- a proton bound to O at the 180° domain wall on (010) in polar orthorhombic (Pca21) HfO2, with the tetragonal pattern kept and the polar layers in register, charge +1, defect at (0.25, 0.25, 0.25) of the non-polar parent's cell, 4-fold O site, one defect per 53 Å² of wall, wall moving with oxygen staying in its cation tetrahedron: HSE06 on r2SCAN+rVV10 geometries (remark: not checked against measurements) activation energy for motion of an equal area of pristine domain wall 0.254 eV